| Formula | Symmetry | System | Theory | Remark | Rigid ΔW$_{sep}$ per Co atom (doped minus pure crystal) [eV] | Peak tensile stress in unrelaxed cleavage [GPa] | Relative shift of the maximum traction from the pure-crystal value [%] |
|---|---|---|---|---|---|---|---|
| Ru | P6$_{3}$/mmc, #194 | (0001) cleavage with Co replacing Ru atoms at the fracture plane, 7.9 Co atoms/nm² (1 per 2 primitive surface cells), charge-neutral supercell, cleaved between atomic layers 2.13 Å apart | DFT-r2SCAN | not checked against measurements | -0.43 | 36.3 | -8.5 |